First-principles data

tetragonal-phase (P4mm) PbTiO3(001) with VO2-terminated SrVO3(001) top and bottom contacts shorted together (17 cation planes thick, ending in PbO, cubic perovskite SrVO3 strained to fit the film, abrupt single-domain model, at the interface that the polarization points away from) was studied in r2SCAN+rVV10 (remark: not checked against measurements), where its areal density of contacts from the film's O to the electrode's V equals 6.6 per nm², its shortest length of contacts from the film's O to the electrode's V equals 1.77 Å, its mean length of contacts from the film's O to the electrode's V equals 1.77 Å, its areal density of contacts from the film's Pb to the electrode's V equals 26.6 per nm², its shortest length of contacts from the film's Pb to the electrode's V equals 3.46 Å and its mean length of contacts from the film's Pb to the electrode's V equals 3.46 Å.

Within r2SCAN+rVV10, a shorted BaTiO3-based FeCAP (P4mm phase, (001) orientation) with V(001) electrodes (16 cation planes thick, ending in TiO2 below and BaO above, bcc V strained to fit the film, abrupt single-domain model, polarized away from the top interface, at the interface that the polarization points away from) (remark: not checked against measurements; the electrode is strained by up to 5.9%) is found to have an areal density of contacts from the film's O to the electrode's V of 6.4 per nm², a shortest length of contacts from the film's O to the electrode's V of 1.80 Å, a mean length of contacts from the film's O to the electrode's V of 1.80 Å, an areal density of contacts from the film's Ba to the electrode's V of 31.8 per nm², a shortest length of contacts from the film's Ba to the electrode's V of 2.90 Å and a mean length of contacts from the film's Ba to the electrode's V of 3.50 Å.